Relaxed structures from a DFT study of P on S's site at the S core of the 30° Shockley partial in ZnS (F-43m)

They can include metastable forms and reference structures, such as a clean host or a free molecule. Learned potentials proposed many of the starting structures, and made any amorphous part.

The defect in the dipole's cell (PS287Zn288, charge +2, net moment 1 μB), relaxed in r2SCAN:
576
Lattice="20.4859 -18.6917 0.9476 19.2474 18.6917 -1.1336 0 0 15.2456" pbc="T T T"
Zn 12.67 9.678 -0.464
Zn 25.901 9.769 -0.525
S 12.695 12.032 -0.462
S 25.91 12.091 -0.482
S 21.548 5.835 -0.364
Zn 17.089 6.559 -0.365
Zn 23.728 6.641 -0.423
S 17.09 8.9 -0.399
S 23.714 8.964 -0.441
Zn 19.291 9.698 -0.394
S 19.313 12.035 -0.375
Zn 14.913 12.794 -0.39
Zn 21.512 12.837 -0.403
Zn 21.612 3.51 -0.279
S 21.553 15.171 -0.338
Zn 17.182 15.931 -0.303
S 24.023 -0.399 -0.076
Zn 19.65 0.389 -0.087
Zn 26.154 0.442 -0.106
Zn 13.099 0.306 -0.024
S 22.012 -3.501 0.092
Zn 17.608 -2.749 0.103
Zn 24.206 -2.737 0.113
S 15.44 -3.561 0.188
S 28.753 -3.441 0.218
Zn 15.473 -5.884 0.263
Zn 28.74 -5.825 0.305
S 13.295 -6.702 0.38
Zn 11.142 -2.873 0.512
Zn 30.994 -2.778 0.54
Zn 8.868 -5.846 0.561
S 35.446 -3.551 0.626
S 8.885 -3.511 0.648
Zn 4.502 -2.708 0.743
S 4.58 -0.371 0.847
S 31.182 -0.401 0.811
S 37.778 -0.418 0.753
Zn 35.609 0.377 0.802
Zn 2.406 0.414 0.906
Zn 8.904 0.471 0.859
S 35.746 2.707 0.986
Zn 4.805 3.538 1.078
Zn 31.467 3.596 1.116
S 9.251 2.76 1.154
S 31.443 5.892 1.187
Zn 7.1 6.625 1.229
P 10.928 -0.612 1.265
Zn 29.255 0.626 1.318
S 29.251 2.872 1.349
Zn 11.53 3.384 1.435
S 11.549 5.746 1.399
Zn 27.014 6.684 1.357
S 13.772 8.89 1.448
S 27.005 8.991 1.371
Zn 24.801 12.857 1.433
S 18.228 5.811 1.547
S 24.845 5.859 1.48
Zn 13.759 6.539 1.488
Zn 20.423 6.603 1.539
S 20.406 8.933 1.511
Zn 15.981 9.674 1.503
Zn 22.599 9.731 1.47
S 16.008 12.018 1.516
S 22.609 12.059 1.496
Zn 18.215 12.809 1.533
S 16.104 2.685 1.597
S 22.73 2.719 1.636
Zn 18.301 3.483 1.627
Zn 24.882 3.544 1.556
S 18.262 15.148 1.597
Zn 20.468 15.957 1.576
S 20.742 -0.402 1.839
S 27.323 -0.382 1.829
Zn 16.399 0.374 1.812
Zn 22.906 0.398 1.818
S 14.244 -0.482 1.868
S 23.074 -15.945 2.021
S 18.71 -3.517 2.022
S 25.359 -3.483 2.039
Zn 20.893 -2.733 1.992
Zn 18.705 -15.179 2.058
S 18.762 -12.848 2.132
S 25.366 -12.818 2.105
Zn 20.967 -12.055 2.097
S 20.987 -9.718 2.123
Zn 23.191 -8.94 2.121
S 23.188 -6.597 2.092
Zn 18.763 -5.849 2.103
Zn 25.392 -5.836 2.125
Zn 14.358 -2.818 2.102
Zn 27.569 -2.75 2.087
Zn 14.413 -12.062 2.221
S 27.618 -9.717 2.182
Zn 16.594 -8.962 2.18
S 16.573 -6.637 2.174
S 29.852 -6.608 2.228
S 14.397 -9.752 2.269
Zn 29.836 -8.975 2.275
Zn 12.197 -6.032 2.312
S 12.242 -3.739 2.332
Zn 9.963 -8.959 2.398
S 9.958 -6.645 2.45
Zn 32.078 -5.885 2.386
S 32.116 -3.524 2.449
Zn 34.357 -2.776 2.535
S 5.573 -3.509 2.636
Zn 7.76 -2.717 2.557
S 7.741 -0.38 2.7
S 34.489 -0.428 2.699
Zn 32.358 0.424 2.74
Zn 38.873 0.389 2.67
S 1.317 -0.395 2.807
Zn 5.601 0.446 2.785
Zn 34.697 3.516 2.904
S 32.481 2.734 3.006
S 5.901 2.763 2.991
Zn 8.146 3.503 3.071
S 8.205 5.841 3.145
Zn 30.345 6.668 3.109
S 10.455 8.916 3.245
Zn 28.114 3.638 3.267
S 28.136 5.926 3.252
Zn 10.439 6.554 3.289
Zn 12.669 9.676 3.347
Zn 25.898 9.762 3.288
S 12.694 12.03 3.349
S 25.902 12.081 3.325
S 11.017 -0.621 3.413
S 12.753 2.637 3.381
S 14.899 5.79 3.406
S 21.546 5.832 3.447
Zn 17.104 6.575 3.448
Zn 23.727 6.637 3.389
S 17.095 8.912 3.412
S 23.711 8.959 3.37
Zn 19.296 9.702 3.418
S 19.313 12.037 3.436
Zn 14.913 12.793 3.422
Zn 21.511 12.836 3.409
S 19.431 2.71 3.549
S 26.002 2.748 3.468
Zn 14.961 3.456 3.484
Zn 21.609 3.507 3.532
S 21.548 15.169 3.473
Zn 17.181 15.931 3.512
S 24.024 -0.399 3.742
Zn 13.16 0.362 3.743
Zn 19.624 0.387 3.729
Zn 26.154 0.443 3.709
S 17.451 -0.411 3.754
Zn 21.983 -15.163 3.93
S 22.014 -3.501 3.913
Zn 17.606 -2.74 3.924
Zn 24.207 -2.736 3.929
S 19.776 -15.969 3.958
S 22.058 -12.829 4
Zn 17.682 -12.062 4.048
Zn 24.267 -12.045 4.012
S 24.301 -9.703 4.03
Zn 19.885 -8.948 4.033
S 19.869 -6.614 4.013
S 26.526 -6.583 4.042
Zn 22.066 -5.84 3.994
S 15.436 -3.542 4.027
S 28.754 -3.441 4.03
S 15.478 -12.855 4.121
S 17.686 -9.734 4.085
Zn 26.513 -8.939 4.08
Zn 15.468 -5.87 4.086
Zn 28.74 -5.826 4.116
Zn 13.3 -9.004 4.196
S 13.294 -6.698 4.231
Zn 11.087 -2.923 4.165
S 11.079 -9.717 4.292
Zn 8.856 -5.851 4.368
S 35.446 -3.552 4.439
S 8.86 -3.522 4.427
Zn 30.995 -2.778 4.352
Zn 4.496 -2.715 4.559
S 31.182 -0.401 4.624
S 37.779 -0.419 4.573
Zn 8.936 0.385 4.556
Zn 35.609 0.376 4.618
S 4.553 -0.38 4.678
Zn 2.388 0.415 4.731
S 35.746 2.705 4.8
S 9.327 2.662 4.947
Zn 4.802 3.537 4.9
Zn 31.468 3.601 4.929
S 31.444 5.897 5.001
Zn 7.101 6.622 5.045
Zn 29.257 0.629 5.131
S 29.252 2.875 5.161
S 11.555 5.748 5.207
Zn 27.016 6.689 5.169
S 27.01 8.996 5.182
Zn 24.806 12.862 5.243
Zn 11.586 3.382 5.256
S 24.847 5.86 5.292
Zn 13.764 6.546 5.302
S 13.774 8.897 5.26
S 20.41 8.936 5.322
Zn 15.984 9.679 5.315
Zn 22.602 9.734 5.282
S 16.01 12.023 5.329
S 22.612 12.061 5.306
Zn 18.218 12.811 5.347
S 16.109 2.7 5.412
S 22.727 2.719 5.448
Zn 18.303 3.486 5.443
Zn 24.88 3.544 5.368
S 18.234 5.816 5.359
Zn 20.428 6.606 5.352
S 18.267 15.15 5.411
Zn 20.474 15.956 5.393
S 27.325 -0.381 5.642
Zn 16.317 0.376 5.635
Zn 22.892 0.397 5.63
S 14.144 -0.421 5.686
S 20.724 -0.4 5.653
S 23.071 -15.944 5.832
S 18.699 -3.509 5.844
Zn 20.884 -2.731 5.808
Zn 18.704 -15.18 5.873
S 18.763 -12.849 5.946
S 25.365 -12.818 5.918
Zn 20.967 -12.055 5.912
S 20.99 -9.719 5.937
Zn 23.192 -8.94 5.935
S 23.191 -6.598 5.905
Zn 18.758 -5.842 5.919
Zn 25.393 -5.835 5.937
S 25.361 -3.482 5.852
Zn 14.29 -2.751 5.902
Zn 27.571 -2.749 5.899
Zn 14.411 -12.05 6.041
S 27.619 -9.72 5.992
Zn 16.592 -8.949 5.998
S 16.566 -6.624 5.997
S 29.853 -6.609 6.038
S 14.396 -9.738 6.101
Zn 29.837 -8.976 6.085
Zn 12.166 -5.888 6.115
S 12.137 -3.578 6.098
Zn 9.967 -8.938 6.208
Zn 32.079 -5.886 6.198
S 9.956 -6.624 6.256
S 32.117 -3.524 6.26
Zn 34.358 -2.777 6.348
S 5.589 -3.505 6.439
Zn 7.787 -2.701 6.368
S 7.84 -0.379 6.458
S 34.488 -0.429 6.513
Zn 38.88 0.387 6.491
S 1.324 -0.397 6.638
Zn 5.689 0.42 6.563
Zn 32.358 0.425 6.552
Zn 34.697 3.517 6.717
S 5.928 2.749 6.786
S 32.481 2.736 6.818
Zn 8.183 3.459 6.854
S 8.217 5.814 6.939
Zn 30.346 6.685 6.92
Zn 28.114 3.644 7.079
S 28.138 5.933 7.064
Zn 10.441 6.556 7.096
S 10.456 8.917 7.055
Zn 25.897 9.761 7.099
S 25.896 12.077 7.137
S 12.764 2.675 7.202
S 14.907 5.804 7.218
Zn 23.727 6.636 7.201
S 17.1 8.92 7.224
S 23.711 8.958 7.182
Zn 12.67 9.679 7.159
Zn 19.302 9.708 7.229
S 12.695 12.033 7.161
S 19.32 12.043 7.248
Zn 14.915 12.795 7.235
Zn 21.521 12.841 7.221
S 26.003 2.751 7.279
Zn 14.961 3.467 7.299
Zn 21.605 3.505 7.346
S 21.546 5.831 7.26
Zn 17.11 6.583 7.259
S 21.568 15.174 7.284
Zn 17.186 15.93 7.325
S 19.427 2.71 7.364
S 10.942 -0.535 7.468
S 24.022 -0.398 7.549
Zn 19.59 0.384 7.539
Zn 26.152 0.445 7.518
S 17.41 -0.401 7.567
Zn 12.994 0.361 7.602
Zn 21.987 -15.166 7.746
S 22.013 -3.501 7.722
Zn 17.563 -2.729 7.734
Zn 24.206 -2.735 7.739
S 19.78 -15.971 7.771
S 22.06 -12.831 7.813
Zn 24.269 -12.046 7.826
S 24.304 -9.704 7.842
Zn 19.888 -8.948 7.845
S 19.871 -6.614 7.823
Zn 22.067 -5.839 7.805
S 15.379 -3.507 7.828
S 28.755 -3.442 7.841
S 15.48 -12.854 7.933
Zn 17.683 -12.061 7.86
S 17.689 -9.733 7.894
Zn 26.514 -8.938 7.889
S 26.528 -6.583 7.853
Zn 15.444 -5.835 7.895
Zn 28.742 -5.827 7.928
Zn 13.283 -8.936 8.004
S 13.253 -6.617 8.035
Zn 11.021 -2.721 8.026
S 11.077 -9.698 8.103
Zn 8.848 -5.848 8.177
S 8.841 -3.538 8.245
Zn 30.995 -2.778 8.163
S 35.449 -3.55 8.251
Zn 4.524 -2.711 8.366
S 31.18 -0.4 8.434
S 37.781 -0.42 8.388
Zn 9.093 0.38 8.402
Zn 35.611 0.375 8.43
S 4.627 -0.375 8.482
Zn 2.446 0.408 8.541
S 35.749 2.704 8.61
Zn 4.825 3.525 8.696
Zn 31.468 3.607 8.739
S 9.312 2.704 8.775
S 31.443 5.904 8.81
Zn 7.11 6.616 8.835
Zn 29.256 0.633 8.939
S 29.252 2.878 8.971
Zn 11.562 3.407 9.048
S 11.557 5.771 9.023
Zn 27.016 6.693 8.981
S 27.011 9.001 8.995
S 24.848 5.862 9.104
Zn 13.768 6.552 9.113
S 13.778 8.904 9.073
S 20.412 8.938 9.134
Zn 15.987 9.682 9.127
Zn 22.605 9.737 9.093
S 16.015 12.026 9.141
S 22.618 12.066 9.119
Zn 24.813 12.869 9.055
S 16.104 2.702 9.228
Zn 24.88 3.546 9.18
S 18.234 5.817 9.172
Zn 20.427 6.607 9.164
Zn 18.224 12.814 9.158
S 18.277 15.152 9.222
Zn 20.488 15.957 9.202
S 22.727 2.72 9.26
Zn 18.297 3.485 9.258
Zn 22.89 0.397 9.435
S 14.105 -0.404 9.541
S 20.723 -0.401 9.451
S 27.325 -0.38 9.45
Zn 16.282 0.378 9.465
S 23.09 -15.948 9.639
S 18.688 -3.51 9.639
Zn 20.874 -2.732 9.612
Zn 18.708 -15.182 9.685
S 25.374 -12.826 9.724
Zn 20.97 -12.056 9.723
S 20.992 -9.721 9.746
Zn 23.194 -8.941 9.745
S 23.192 -6.599 9.715
Zn 18.752 -5.841 9.722
Zn 25.394 -5.835 9.747
S 25.362 -3.482 9.661
Zn 14.252 -2.726 9.73
Zn 27.571 -2.748 9.709
S 18.766 -12.851 9.756
Zn 14.408 -12.035 9.844
S 27.622 -9.723 9.798
Zn 16.589 -8.944 9.8
S 16.559 -6.619 9.789
S 14.389 -9.721 9.891
Zn 29.839 -8.978 9.897
S 29.854 -6.61 9.85
Zn 12.137 -5.815 9.943
Zn 9.968 -8.926 10.022
Zn 32.08 -5.886 10.01
S 12.077 -3.495 9.958
S 9.949 -6.613 10.073
S 32.117 -3.524 10.071
Zn 34.358 -2.777 10.159
Zn 7.809 -2.71 10.179
S 5.603 -3.497 10.26
S 7.943 -0.378 10.292
S 34.486 -0.429 10.323
Zn 38.897 0.386 10.297
S 1.346 -0.396 10.438
Zn 5.764 0.415 10.38
Zn 32.356 0.426 10.361
Zn 34.697 3.517 10.523
S 5.932 2.75 10.599
S 32.481 2.736 10.626
Zn 8.168 3.503 10.654
Zn 30.346 6.684 10.731
S 8.212 5.846 10.751
Zn 28.115 3.644 10.889
S 28.138 5.933 10.875
Zn 10.443 6.56 10.913
S 10.457 8.922 10.871
Zn 25.898 9.766 10.91
S 12.73 2.658 11.005
S 14.899 5.791 11.031
Zn 23.726 6.639 11.012
S 17.099 8.915 11.035
S 23.712 8.961 10.994
Zn 12.672 9.679 10.972
Zn 19.3 9.706 11.04
S 12.696 12.034 10.973
S 25.9 12.083 10.953
Zn 14.915 12.795 11.046
Zn 21.523 12.843 11.033
S 26.003 2.751 11.09
Zn 14.937 3.448 11.106
S 21.546 5.833 11.072
Zn 17.102 6.576 11.069
S 19.322 12.042 11.06
S 21.576 15.177 11.099
Zn 17.186 15.931 11.132
S 19.427 2.71 11.177
Zn 21.605 3.507 11.158
Zn 19.607 0.384 11.342
Zn 26.153 0.445 11.326
S 17.435 -0.409 11.364
S 24.023 -0.398 11.355
Zn 12.937 0.341 11.422
S 22.012 -3.502 11.525
Zn 17.567 -2.737 11.536
Zn 24.205 -2.736 11.547
S 19.788 -15.971 11.581
Zn 21.997 -15.17 11.55
S 22.064 -12.834 11.622
Zn 24.274 -12.05 11.63
S 19.87 -6.615 11.625
Zn 22.066 -5.84 11.612
S 15.387 -3.524 11.622
S 15.479 -12.854 11.732
Zn 17.684 -12.062 11.666
S 17.689 -9.735 11.695
S 24.305 -9.707 11.652
Zn 19.887 -8.949 11.651
Zn 26.516 -8.94 11.695
S 26.528 -6.584 11.662
Zn 15.448 -5.848 11.696
Zn 28.741 -5.826 11.738
S 28.755 -3.442 11.652
Zn 13.283 -8.941 11.801
S 13.255 -6.623 11.824
S 11.077 -9.7 11.914
Zn 11.027 -2.71 11.924
Zn 8.852 -5.84 11.996
Zn 30.995 -2.778 11.974
S 35.449 -3.55 12.062
S 8.85 -3.526 12.079
Zn 4.532 -2.707 12.183
S 31.18 -0.401 12.244
S 37.781 -0.419 12.19
Zn 9.025 0.409 12.232
Zn 35.611 0.377 12.237
S 4.648 -0.37 12.285
Zn 2.459 0.406 12.344
S 11.079 -0.496 12.403
S 35.749 2.706 12.418
Zn 4.821 3.527 12.503
Zn 31.467 3.6 12.548
S 9.264 2.731 12.583
S 31.443 5.896 12.619
Zn 7.102 6.631 12.648
Zn 29.254 0.629 12.75
S 29.251 2.874 12.782
Zn 11.52 3.375 12.844
S 11.55 5.747 12.84
Zn 27.016 6.691 12.792
S 27.01 8.999 12.806
S 24.848 5.862 12.914
Zn 13.758 6.539 12.922
S 13.774 8.892 12.886
S 20.41 8.936 12.946
Zn 15.983 9.675 12.937
Zn 22.603 9.738 12.905
S 22.619 12.067 12.933
Zn 24.813 12.873 12.868
S 16.097 2.687 13.039
Zn 24.882 3.547 12.99
S 18.229 5.813 12.983
Zn 20.423 6.606 12.975
S 16.011 12.02 12.952
Zn 18.219 12.81 12.968
S 18.27 15.15 13.031
Zn 20.477 15.957 13.008
S 22.73 2.72 13.07
Zn 18.291 3.482 13.068
Zn 22.901 0.398 13.245
S 20.737 -0.402 13.257
S 27.323 -0.382 13.261
Zn 16.362 0.366 13.277
S 18.7 -3.516 13.439
Zn 20.884 -2.733 13.419
S 14.217 -0.45 13.355
S 23.089 -15.949 13.452
Zn 18.709 -15.181 13.492
S 25.372 -12.825 13.535
Zn 20.97 -12.056 13.53
S 23.19 -6.599 13.524
Zn 18.758 -5.847 13.528
S 25.36 -3.484 13.471
Zn 14.307 -2.766 13.549
Zn 27.569 -2.749 13.52
S 18.765 -12.85 13.564
Zn 14.411 -12.053 13.646
S 20.99 -9.72 13.556
S 27.618 -9.712 13.611
Zn 16.593 -8.958 13.606
Zn 23.193 -8.941 13.554
S 16.568 -6.634 13.589
Zn 25.393 -5.837 13.558
S 14.395 -9.742 13.683
Zn 29.837 -8.973 13.709
S 29.853 -6.606 13.662
Zn 9.968 -8.938 13.835
Zn 12.169 -5.894 13.764
Zn 32.079 -5.884 13.821
S 12.147 -3.586 13.804
S 9.957 -6.623 13.887
S 32.117 -3.523 13.883
Zn 34.358 -2.776 13.969
Zn 7.811 -2.689 14.003
S 5.609 -3.491 14.083
S 34.487 -0.428 14.132
Zn 38.887 0.388 14.1
S 1.333 -0.395 14.232
S 7.897 -0.356 14.161
Zn 5.719 0.424 14.218
Zn 32.356 0.424 14.172
Zn 34.697 3.515 14.334
S 32.481 2.734 14.437
S 5.911 2.758 14.42
Zn 8.137 3.525 14.466
Zn 30.344 6.667 14.541
S 8.202 5.861 14.567
Zn 28.114 3.638 14.701
S 28.136 5.926 14.686
Zn 10.437 6.561 14.72
S 10.455 8.921 14.681
S 12.689 2.576 14.831
S 14.881 5.758 14.842
S 26.002 2.748 14.901
Zn 14.921 3.414 14.916
S 19.435 2.711 14.983
S 17.489 -0.42 15.179
S 19.783 -15.969 15.391
Zn 21.992 -15.167 15.359
S 22.061 -12.831 15.433
Zn 24.271 -12.048 15.44
S 19.868 -6.615 15.439
Zn 22.065 -5.84 15.424
S 15.478 -12.856 15.544
Zn 17.682 -12.063 15.477
S 17.686 -9.735 15.51
S 24.302 -9.705 15.463
Zn 19.885 -8.949 15.463
Zn 26.513 -8.939 15.512
S 26.526 -6.583 15.476
Zn 13.3 -9.009 15.607
S 11.078 -9.718 15.724
